GaF3(01-12) with one added GaF3 unit, ligand transfer F* + HCl → Cl* + HF, which hands Cl to the added Ga atom (originally bonded to 6 F), 2.01 nm² cell by r²SCAN+rVV10 (remark: a surface atom is also pulled from its site; the product has a lower form) -> bond length of the newly formed Cl–Ga bond in the product state 2.08 Å